Relaxed structures from a DFT study of Sc on W's site at the 1/2⟨111⟩ 71° mixed dislocation in W (Im-3m)

They can include metastable forms and reference structures, such as a clean host or a free molecule. Learned potentials proposed many of the starting structures, and made any amorphous part.

The defect in the dipole's cell (ScW608), relaxed in PBEsol with the first 417 atoms held:
609
Lattice="37.532 0 -0.4553 1.2473 31.2353 0.4388 0 0 8.1959" pbc="T T T"
W 36.922 8.81 -0.157
W 33.022 10.916 -0.154
W 36.726 13.341 -0.213
W 37.208 4.397 -0.07
W 25.363 6.362 -0.116
W 33.159 6.452 -0.11
W 17.566 6.561 -0.118
W 29.231 8.595 -0.12
W 21.526 8.669 -0.101
W 25.385 10.83 -0.106
W 17.797 11.057 -0.054
W 29.192 13.066 -0.135
W 21.614 13.177 -0.065
W 37.399 0.061 0.01
W 13.908 8.953 -0.039
W 6.756 9.249 0.12
W 10.371 11.446 0.058
W 6.653 13.708 0.131
W 2.994 11.273 0.212
W 3.523 6.744 0.343
W 3.838 2.419 0.469
W 7.911 0.322 0.568
W 7.907 4.784 0.565
W 15.943 0.062 0.672
W 11.978 2.424 0.666
W 35.546 11.012 0.735
W 35.432 15.554 0.689
W 16.131 4.413 0.751
W 27.957 6.356 0.797
W 20.171 6.474 0.792
W 35.771 6.537 0.798
W 12.288 6.76 0.789
W 24.091 8.611 0.802
W 31.803 8.641 0.783
W 16.423 8.842 0.838
W 27.934 10.818 0.79
W 20.313 10.959 0.836
W 24.13 13.098 0.822
W 31.718 13.124 0.751
W 27.919 15.289 0.785
W 35.968 2.169 0.872
W 12.826 11.303 0.92
W 16.62 13.393 0.892
W 20.399 15.504 0.876
W 16.709 17.959 0.935
W 9.076 9.259 1.008
W 9.16 13.718 0.997
W 12.926 15.843 0.955
W 9.161 18.182 1.005
W 5.337 20.39 1.029
W 12.977 20.359 0.983
W 1.452 22.523 1.033
W 16.852 22.491 0.982
W 9.16 22.655 1.008
W 13.052 24.835 1.013
W 5.264 24.85 1.003
W 9.16 27.111 1.008
W 5.193 29.272 0.968
W 13.122 29.267 1.047
W 5.451 11.428 1.072
W 1.678 13.475 1.123
W 5.385 15.907 1.051
W 1.591 18.018 1.079
W 1.912 8.925 1.174
W 2.36 4.516 1.311
W 6.277 6.861 1.318
W 2.561 0.18 1.399
W 6.558 2.53 1.437
W 10.575 0.283 1.526
W 37.806 20.226 1.523
W 14.682 2.297 1.61
W 10.719 4.663 1.593
W 34.229 13.221 1.635
W 37.92 15.684 1.569
W 18.784 4.309 1.671
W 34.549 4.293 1.742
W 22.768 6.404 1.702
W 30.556 6.389 1.712
W 14.949 6.658 1.708
W 26.66 8.584 1.707
W 18.968 8.748 1.732
W 34.368 8.715 1.682
W 30.483 10.849 1.685
W 22.843 10.88 1.731
W 26.659 13.057 1.709
W 30.436 15.331 1.663
W 11.452 9.096 1.848
W 15.3 11.17 1.795
W 19.111 13.28 1.779
W 22.894 15.396 1.759
W 15.421 15.735 1.838
W 19.2 17.846 1.822
W 7.911 11.514 1.931
W 11.654 13.638 1.864
W 7.902 15.95 1.929
W 11.69 18.141 1.892
W 15.507 20.279 1.878
W 7.886 20.421 1.924
W 4.017 22.598 1.932
W 11.729 22.629 1.912
W 15.649 24.765 1.923
W 7.863 24.883 1.917
W 3.912 27.032 1.891
W 11.777 27.084 1.933
W 7.839 29.327 1.903
W 4.376 9.074 2.019
W 4.16 13.613 1.998
W 4.102 18.114 1.963
W 15.78 29.173 1.978
W 0.517 11.131 2.072
W 0.861 6.637 2.158
W 5.245 0.282 2.342
W 1.129 2.289 2.257
W 5.096 4.655 2.27
W 9.261 2.533 2.429
W 13.256 0.18 2.469
W 17.369 2.176 2.541
W 9.531 6.867 2.54
W 36.726 13.341 2.519
W 32.94 15.429 2.542
W 36.627 17.897 2.471
W 13.451 4.529 2.555
W 25.363 6.362 2.616
W 33.159 6.452 2.622
W 17.566 6.561 2.614
W 29.231 8.595 2.612
W 21.526 8.669 2.631
W 36.922 8.81 2.575
W 25.385 10.83 2.626
W 33.022 10.916 2.578
W 29.192 13.066 2.597
W 25.4 15.314 2.639
W 37.399 0.061 2.742
W 37.208 4.397 2.662
W 13.908 8.953 2.693
W 17.797 11.057 2.678
W 21.614 13.177 2.667
W 14.137 13.515 2.74
W 17.91 15.619 2.723
W 10.371 11.446 2.79
W 10.42 15.925 2.807
W 14.206 18.062 2.78
W 6.628 18.173 2.849
W 18.023 20.182 2.768
W 10.435 20.409 2.82
W 6.588 22.644 2.835
W 14.294 22.57 2.815
W 2.66 24.786 2.824
W 10.456 24.877 2.831
W 6.541 27.09 2.815
W 2.529 29.18 2.769
W 10.478 29.326 2.844
W 6.756 9.249 2.852
W 2.994 11.273 2.944
W 6.653 13.708 2.863
W 2.88 15.809 2.904
W 2.798 20.323 2.869
W 14.401 27.02 2.856
W 3.523 6.744 3.075
W 3.838 2.419 3.201
W 7.911 0.322 3.3
W 7.907 4.784 3.297
W 15.943 0.062 3.404
W 11.978 2.424 3.398
W 35.432 15.554 3.421
W 16.131 4.413 3.483
W 27.957 6.356 3.529
W 20.171 6.474 3.524
W 35.771 6.537 3.53
W 12.288 6.76 3.521
W 24.091 8.611 3.534
W 31.803 8.641 3.515
W 27.934 10.818 3.522
W 35.546 11.012 3.467
W 31.718 13.124 3.483
W 27.919 15.289 3.517
W 35.968 2.169 3.604
W 16.423 8.842 3.57
W 20.313 10.959 3.568
W 24.13 13.098 3.554
W 16.62 13.393 3.624
W 20.399 15.504 3.608
W 9.076 9.259 3.741
W 12.826 11.303 3.652
W 9.16 13.718 3.729
W 12.926 15.843 3.687
W 16.709 17.959 3.667
W 9.161 18.182 3.737
W 12.977 20.359 3.715
W 16.852 22.491 3.714
W 9.16 22.655 3.74
W 13.052 24.835 3.745
W 5.264 24.85 3.735
W 9.16 27.111 3.74
W 5.193 29.272 3.7
W 5.451 11.428 3.804
W 5.385 15.907 3.783
W 1.591 18.018 3.811
W 5.337 20.39 3.761
W 1.452 22.523 3.765
W 13.122 29.267 3.779
W 1.912 8.925 3.906
W 1.678 13.475 3.855
W 2.36 4.516 4.043
W 6.277 6.861 4.05
W 2.561 0.18 4.131
W 6.558 2.53 4.169
W 10.576 0.283 4.258
W 14.682 2.297 4.342
W 10.719 4.663 4.325
W 37.92 15.684 4.301
W 37.806 20.226 4.255
W 18.784 4.309 4.403
W 22.768 6.404 4.434
W 30.556 6.389 4.444
W 14.949 6.658 4.44
W 26.66 8.584 4.439
W 34.368 8.715 4.414
W 30.483 10.849 4.417
W 26.659 13.057 4.441
W 34.229 13.221 4.367
W 30.436 15.331 4.395
W 34.549 4.293 4.474
W 18.968 8.748 4.464
W 22.843 10.88 4.463
W 15.3 11.17 4.526
W 19.111 13.28 4.511
W 22.894 15.396 4.491
W 11.452 9.096 4.58
W 11.655 13.638 4.596
W 15.421 15.735 4.57
W 19.2 17.846 4.554
W 11.69 18.141 4.624
W 15.507 20.279 4.61
W 11.729 22.629 4.644
W 7.863 24.883 4.649
W 3.912 27.032 4.623
W 7.839 29.327 4.635
W 7.911 11.514 4.663
W 4.16 13.613 4.73
W 7.902 15.95 4.661
W 4.102 18.114 4.695
W 7.886 20.421 4.656
W 4.017 22.598 4.664
W 15.649 24.765 4.655
W 11.777 27.084 4.665
W 15.78 29.173 4.71
W 4.376 9.074 4.751
W 0.517 11.131 4.804
W 0.861 6.637 4.89
W 1.129 2.289 4.989
W 5.096 4.655 5.002
W 5.245 0.282 5.074
W 13.256 0.18 5.201
W 9.261 2.533 5.161
W 36.627 17.897 5.203
W 17.369 2.176 5.273
W 13.451 4.529 5.287
W 25.363 6.362 5.348
W 17.566 6.561 5.346
W 9.53 6.866 5.272
W 29.231 8.595 5.344
W 36.922 8.81 5.307
W 33.022 10.916 5.31
W 29.192 13.066 5.329
W 36.726 13.341 5.251
W 32.94 15.429 5.274
W 37.207 4.397 5.394
W 33.159 6.452 5.354
W 21.526 8.669 5.363
W 13.908 8.953 5.425
W 25.385 10.83 5.358
W 17.797 11.057 5.41
W 21.614 13.177 5.399
W 25.4 15.314 5.371
W 37.399 0.061 5.474
W 10.371 11.446 5.522
W 14.137 13.515 5.472
W 17.91 15.619 5.455
W 10.42 15.925 5.539
W 14.206 18.062 5.511
W 18.023 20.182 5.5
W 14.294 22.57 5.547
W 6.541 27.09 5.547
W 2.529 29.18 5.501
W 6.756 9.249 5.584
W 6.653 13.708 5.595
W 2.88 15.809 5.636
W 6.628 18.173 5.581
W 2.798 20.323 5.601
W 10.435 20.409 5.552
W 6.588 22.644 5.567
W 2.66 24.786 5.556
W 10.456 24.877 5.563
W 14.401 27.02 5.588
W 10.478 29.326 5.576
W 2.994 11.273 5.676
W 3.523 6.744 5.807
W 3.838 2.419 5.933
W 7.911 0.322 6.032
W 7.907 4.784 6.029
W 15.943 0.062 6.136
W 11.978 2.424 6.13
W 16.131 4.413 6.215
W 31.803 8.641 6.246
W 35.546 11.012 6.199
W 31.718 13.124 6.215
W 27.919 15.289 6.249
W 35.432 15.554 6.153
W 35.968 2.169 6.336
W 27.957 6.356 6.261
W 20.171 6.474 6.256
W 35.771 6.537 6.262
W 12.288 6.76 6.253
W 24.091 8.611 6.266
W 16.423 8.842 6.302
W 27.934 10.818 6.254
W 20.313 10.959 6.3
W 24.13 13.098 6.286
W 20.399 15.504 6.34
W 12.826 11.303 6.384
W 16.62 13.393 6.356
W 12.926 15.843 6.419
W 16.709 17.959 6.399
W 12.977 20.359 6.447
W 16.852 22.491 6.446
W 5.193 29.272 6.432
W 9.076 9.26 6.472
W 5.451 11.428 6.536
W 9.16 13.718 6.46
W 5.385 15.907 6.515
W 1.591 18.018 6.543
W 9.161 18.182 6.469
W 5.337 20.39 6.493
W 1.452 22.523 6.497
W 9.16 22.655 6.472
W 13.052 24.835 6.477
W 5.264 24.85 6.467
W 9.16 27.111 6.472
W 13.122 29.267 6.511
W 1.912 8.925 6.638
W 1.678 13.475 6.587
W 2.36 4.516 6.775
W 6.277 6.861 6.782
W 2.561 0.18 6.863
W 6.558 2.53 6.901
W 10.575 0.283 6.99
W 37.92 15.684 7.033
W 37.806 20.226 6.987
W 14.682 2.297 7.074
W 18.784 4.309 7.135
W 10.719 4.663 7.057
W 34.368 8.715 7.146
W 30.483 10.849 7.149
W 34.229 13.221 7.099
W 30.436 15.331 7.127
W 34.549 4.293 7.206
W 22.768 6.404 7.166
W 30.556 6.389 7.176
W 14.949 6.658 7.172
W 26.66 8.584 7.171
W 18.968 8.748 7.196
W 22.843 10.88 7.195
W 26.659 13.057 7.173
W 19.111 13.28 7.243
W 22.894 15.396 7.223
W 11.452 9.096 7.312
W 15.3 11.17 7.259
W 11.654 13.638 7.328
W 15.421 15.735 7.302
W 19.2 17.846 7.286
W 15.507 20.279 7.342
W 7.911 11.514 7.395
W 7.902 15.95 7.393
W 4.102 18.114 7.427
W 11.69 18.141 7.356
W 7.886 20.421 7.388
W 4.017 22.598 7.396
W 11.729 22.629 7.376
W 15.649 24.765 7.387
W 7.863 24.883 7.381
W 3.912 27.032 7.355
W 11.777 27.084 7.397
W 15.78 29.173 7.442
W 7.839 29.327 7.367
W 4.376 9.074 7.483
W 0.517 11.131 7.536
W 4.16 13.613 7.462
W 0.861 6.637 7.622
W 1.129 2.289 7.721
W 5.096 4.655 7.734
W 5.245 0.282 7.806
W 13.256 0.18 7.933
W 9.261 2.532 7.893
W 36.627 17.897 7.935
W 17.369 2.176 8.005
W 13.451 4.529 8.019
W 9.531 6.866 8.004
W 32.94 15.429 8.006
W 25.4 15.314 8.103
W 14.137 13.515 8.204
W 17.91 15.619 8.187
W 14.206 18.062 8.244
W 18.023 20.182 8.232
W 2.529 29.18 8.234
W 10.42 15.925 8.271
W 6.628 18.173 8.313
W 2.798 20.323 8.333
W 10.435 20.409 8.284
W 6.588 22.644 8.299
W 14.294 22.57 8.279
W 2.66 24.786 8.288
W 10.456 24.877 8.295
W 14.401 27.02 8.32
W 6.541 27.09 8.279
W 10.478 29.326 8.308
W 2.88 15.809 8.368
W 25.342 1.908 -0.132
W 33.29 2.06 -0.054
W 29.278 4.147 -0.1
W 21.419 4.22 -0.143
W 26.086 24.285 0.157
W 22.342 26.715 0.157
W 22.56 31.062 0.241
W 26.532 28.726 0.298
W 30.58 30.957 0.38
W 30.769 26.587 0.462
W 34.701 28.955 0.46
W 35.306 20.106 0.641
W 34.976 24.602 0.559
W 20.039 2.068 0.734
W 31.662 17.626 0.715
W 31.454 22.162 0.688
W 27.98 1.908 0.813
W 24.044 4.155 0.78
W 31.906 4.207 0.823
W 27.911 19.723 0.782
W 24.166 17.6 0.85
W 20.517 20.068 0.92
W 24.364 22.144 0.875
W 20.851 24.58 1.004
W 1.274 26.946 0.973
W 17.033 26.931 1.043
W 25.071 26.578 1.109
W 21.127 28.948 1.101
W 25.243 30.95 1.181
W 29.263 28.695 1.279
W 33.263 31.063 1.32
W 29.618 24.377 1.422
W 33.476 26.727 1.41
W 37.388 29.072 1.388
W 33.918 22.311 1.538
W 37.587 24.701 1.461
W 34.143 17.763 1.591
W 30.373 19.811 1.64
W 22.697 1.973 1.665
W 30.627 1.968 1.749
W 26.66 4.126 1.706
W 26.661 17.521 1.717
W 26.748 21.969 1.711
W 22.99 19.933 1.796
W 19.393 22.395 1.876
W 23.482 24.476 1.928
W 19.677 26.829 1.961
W 23.823 28.817 2.044
W 19.874 31.18 2.041
W 27.912 30.913 2.149
W 27.914 26.442 2.214
W 36.153 26.845 2.332
W 31.997 28.828 2.256
W 35.955 31.18 2.251
W 36.435 22.427 2.416
W 32.326 24.488 2.382
W 32.83 19.964 2.499
W 25.34 1.909 2.599
W 29.278 4.149 2.632
W 21.42 4.219 2.589
W 29.168 17.53 2.582
W 29.069 21.99 2.592
W 33.291 2.061 2.678
W 21.684 17.724 2.706
W 25.446 19.792 2.658
W 21.904 22.283 2.755
W 18.247 24.678 2.831
W 26.235 24.359 2.882
W 22.348 26.713 2.886
W 18.446 29.066 2.904
W 26.547 28.706 3.015
W 22.56 31.063 2.971
W 30.576 30.953 3.11
W 30.758 26.586 3.189
W 34.701 28.955 3.191
W 34.976 24.601 3.289
W 31.661 17.625 3.447
W 35.307 20.105 3.373
W 31.452 22.165 3.421
W 27.981 1.908 3.546
W 20.039 2.068 3.467
W 24.044 4.155 3.513
W 27.91 19.724 3.515
W 31.906 4.207 3.556
W 24.166 17.6 3.583
W 24.363 22.145 3.604
W 20.517 20.067 3.652
W 20.853 24.58 3.737
W 1.275 26.946 3.704
W 25.066 26.579 3.838
W 17.032 26.931 3.775
W 21.128 28.948 3.833
W 25.242 30.953 3.915
W 29.273 28.709 4.011
W 29.592 24.365 4.148
W 33.48 26.726 4.139
W 37.388 29.073 4.12
W 33.263 31.063 4.053
W 37.588 24.701 4.193
W 34.143 17.762 4.323
W 33.917 22.31 4.27
W 22.697 1.973 4.397
W 26.66 4.126 4.438
W 26.661 17.521 4.449
W 30.375 19.809 4.371
W 26.744 21.98 4.438
W 30.627 1.968 4.48
W 22.991 19.935 4.528
W 19.394 22.395 4.607
W 23.501 24.473 4.645
W 19.679 26.83 4.692
W 27.909 26.442 4.815
W 23.826 28.823 4.77
W 19.875 31.18 4.773
W 27.905 30.913 4.874
W 32 28.822 4.981
W 35.955 31.18 4.983
W 36.436 22.427 5.148
W 32.344 24.492 5.1
W 36.156 26.844 5.064
W 32.832 19.962 5.232
W 25.341 1.909 5.332
W 21.42 4.219 5.321
W 29.168 17.53 5.314
W 29.065 21.979 5.319
W 33.291 2.061 5.411
W 29.278 4.148 5.364
W 21.684 17.724 5.437
W 25.447 19.794 5.389
W 21.903 22.284 5.487
W 26.21 24.371 5.609
W 18.248 24.678 5.563
W 22.352 26.715 5.616
W 18.447 29.065 5.636
W 26.556 28.693 5.747
W 22.56 31.063 5.704
W 30.576 30.95 5.843
W 30.752 26.586 5.919
W 34.702 28.955 5.923
W 34.978 24.601 6.022
W 35.307 20.106 6.106
W 20.039 2.068 6.199
W 24.044 4.154 6.245
W 31.661 17.625 6.18
W 27.909 19.723 6.248
W 31.451 22.164 6.151
W 27.98 1.906 6.277
W 31.907 4.208 6.288
W 24.166 17.601 6.314
W 24.362 22.143 6.338
W 20.518 20.068 6.384
W 1.274 26.946 6.437
W 20.853 24.58 6.466
W 17.033 26.931 6.507
W 25.055 26.58 6.565
W 21.128 28.948 6.565
W 25.239 30.957 6.644
W 29.287 28.727 6.727
W 33.263 31.062 6.783
W 29.739 24.294 6.872
W 37.588 24.701 6.925
W 33.486 26.727 6.869
W 37.388 29.073 6.852
W 33.918 22.311 7.001
W 22.699 1.97 7.129
W 34.143 17.762 7.055
W 30.372 19.812 7.104
W 30.626 1.965 7.212
W 26.66 4.126 7.17
W 26.66 17.521 7.181
W 26.745 21.975 7.164
W 22.992 19.937 7.261
W 19.392 22.395 7.339
W 23.482 24.477 7.38
W 19.678 26.829 7.423
W 23.825 28.819 7.505
W 19.874 31.18 7.505
Sc 27.911 26.386 7.612
W 27.909 30.91 7.61
W 31.998 28.825 7.716
W 35.956 31.18 7.715
W 32.345 24.492 7.843
W 36.154 26.844 7.797
W 36.436 22.427 7.88
W 29.168 17.53 8.046
W 32.829 19.965 7.963
W 25.448 19.795 8.121
W 29.067 21.986 8.062
W 21.683 17.723 8.169
W 21.904 22.284 8.22
W 18.247 24.678 8.295
W 18.446 29.065 8.367
